DFT results

At the r2SCAN+rVV10 level, one W adatom at the A step of Mg(0001), the step with a square microfacet (remark: the adatom is metastable, as it's lower once it enters or rearranges the surface) shows a distance to the nearest Mg atom (at the step's foot) of 2.80 Å and a magnitude of its Hirshfeld spin moment (at the step's foot) of 3.80 μB.